Calculations on Sr2ZnAl3 (space group No. 8) with mBEEF yield an electronic density of states near the Fermi level (within about 0.2 eV) of 0.378 states/eV per atom.